Compound; Symmetry; Case; Method; Result
ordered ZrAs1.5P0.5; Pm; neutral arsenic-site vacancy (site 4 of 6), supercell of 24 atoms; DFT-PBEsol; density of states within about 0.4 eV of the Fermi level 0.317 states/eV per atom
niobium disulfide; -; neutral sulfur-site vacancy in a sheet, supercell of 36 atoms; GFN1-xTB (tight binding); density of states within about 0.4 eV of the Fermi level 0.781 states/eV per atom
Ti3CN2; P2_1/m; neutral titanium-site vacancy (next to 2 C and 4 N), supercell of 24 atoms; DFT (LDA); density of states within about 0.4 eV of the Fermi level 0.246 states/eV per atom
Ti3VSi2Ge2; Pmmm; aluminum dopant on a germanium site, 1 out of 8; DFT-PBE; density of states within about 0.4 eV of the Fermi level 0.700 states/eV per atom
PdNb2O3S3; Cm; neutral oxygen self-interstitial, supercell of 27 atoms; PBE+D3(BJ); density of states within about 0.4 eV of the Fermi level 0.130 states/eV per atom
TaS2; -; Cl substituting for S in a sheet, 1 in 24; DFT-PBEsol; density of states within about 0.4 eV of the Fermi level 0.368 states/eV per atom
ordered Hf0.2Ti0.8Se2; P-3m1; antimony dopant on a titanium site (site 2 of 2), 1 out of 12; PBE+D3(BJ); density of states within about 0.4 eV of the Fermi level 0.317 states/eV per atom
ordered Al0.75In0.25; I4/mmm; -; DFT (LDA); "density of states within about 0.4 eV of the Fermi level 0.409 states/eV per atom; energy of mixing from In and Al in the I4/mmm structure 132.6 meV/atom"
WVSe2Te2; P-6m2; -; DFT-PBE; "density of states within about 0.4 eV of the Fermi level 0.262 states/eV per atom; spin polarisation near the Fermi level -30.26 %; largest spin moment on one atom 1.369 μB"
ordered Li2AuSi0.5Sn0.5; R3m; -; DFT-PBEsol; density of states within about 0.4 eV of the Fermi level 0.244 states/eV per atom
titanium; P6/mmm; -; DFT-PBEsol; density of states within about 0.4 eV of the Fermi level 1.147 states/eV per atom
CsLaSi4; C222_1; -; DFT-PBEsol; density of states within about 0.4 eV of the Fermi level 0.330 states/eV per atom